DFT results

| Formula | Symmetry | System | Functional | Remark | Result | experimental value |
|---|---|---|---|---|---|---|
| Li₁₇Zr₉N₁₈ (0001) surface | P3m1, no. 156 | slab: large | DFT (r2SCAN) | - | fluorine adsorption energy calculated with the r²SCAN functional -0.85 eV | - |
| CoScCrO₄ | Imma, no. 74 | - | DFT (r2SCAN) | - | E_form -2.56 eV per atom | - |
| B5CN4 | Pmma | - | DFT (r2SCAN) | - | density ρ 3.36 g/cc; energy above the lowest-energy combination of other phases 133 meV per atom; cohesive energy 6.76 eV per atom; Fermi-level density of states 0.03 per eV per atom | - |
| CaSi2B2O8 | P-1 | - | DD-RSH-CAM | - | calculated minimum direct energy gap less the fundamental gap with the dielectric-dependent range-separated hybrid DD-RSH-CAM 0.39 eV | - |
| Ba₂₄Sb₇H(BO₃)₈ | Cm, no. 8 | - | HSEsol | - | E_form -2.42 eV per atom | - |
| Y₈W₁₁O₄₆ | P2, no. 3 | - | r2SCAN+U | - | E_form -2.74 eV per atom | - |
| tantalum carbide (TaC) | P6₃/mmc, no. 194 | - | DFT (r2SCAN) | - | density ρ 14.46 g/cc; energy above the lowest-energy combination of other phases 10 meV per atom; cohesive energy 8.46 eV per atom; Fermi-level density of states 0.17 per eV per atom | TaC (B1, Fm-3m): cohesive energy 1635 kJ/mol; TaC (fcc, Fm-3m): density 14.48 g/cm³ |
| ordered Hg₀.₅Cd₀.₅Te₀.₂₅Se₀.₇₅ | C2, no. 5 | neutral Hg-site vacancy (V_Hg), Hg-rich growth conditions | r2SCAN+rVV10 | - | formation energy E_f 1.84 eV | - |
| K₂Ra₂BaO₄ | Cm, no. 8 | - | DFT (r2SCAN) | - | E_form -2.09 eV per atom | - |
| UW₄Te₁₁O₄₈ | P1̄, no. 2 | - | r2SCANh | - | calculated band gap 3.34 eV | - |
| Cu₃Ga₄PS₆ | R3, no. 146 | - | DFT (r2SCAN) | - | V/N 18.8 Å³/atom | - |
| RbSiH₂F₃ | R3m, no. 160 | - | r2SCAN+rVV10 | - | G-modulus 5 GPa; Young's modulus (Y) 13 GPa | - |
| CsAg₂I₃ | Pnma, no. 62 | - | r2SCAN+rVV10 | - | density ρ 5.24 g/cc; energy above the lowest-energy combination of other phases -9 meV per atom; cohesive energy 2.70 eV per atom | - |
| InVTe₂O₈ | P2₁/c, no. 14 | - | r2SCAN+rVV10 | - | calculated band gap 3.08 eV | - |
| Be2InAsTe2 | Cc | - | hybrid DFT (HSE06) | - | calculated smallest direct band-gap energy E_g,dir 2.53 eV; calculated band-gap energy (incl. SOC) 2.00 eV | - |
| TiFe₄₀Zn₇ | Cm, no. 8 | - | DFT (r2SCAN) | the magnetic order is undecided | net magnetic moment μ 2.15 μB/atom | - |